Computed values

Within r2SCAN meta-GGA, NbCr2P (space group Cmcm, No. 63) is found to have a magnetic moment per atom of 0.0 μB per atom.

Within r2SCAN meta-GGA, FeIr2 (space group I4/mmm, No. 139) is found to have a magnetic moment per atom of 0.0 μB per atom.

Within r2SCAN meta-GGA, CoRh4Zn2Sn (space group P4/mmm, No. 123) is found to have a magnetic moment per atom of 0.4 μB per atom.

Within r2SCAN meta-GGA, Mn4Co3 (space group R-3, No. 148) is found to have a magnetic moment per atom of 1.9 μB per atom.

Within r2SCAN+rVV10, HgIrCl6 (space group C2, No. 5) is found to have a magnetic moment per atom of 0.1 μB per atom.

AgSeCl4 (space group C2/c, No. 15) was studied in r2SCAN+rVV10, where its magnetic moment per atom equals 0.0 μB per atom.

phi-Mn3Al10 was studied in r2SCAN meta-GGA, where its magnetic moment per atom equals 0.0 μB per atom.

Na4PbCe3S8 (space group R-3m, No. 166) was studied in r2SCAN meta-GGA, where its magnetic moment per atom equals 0.0 μB per atom.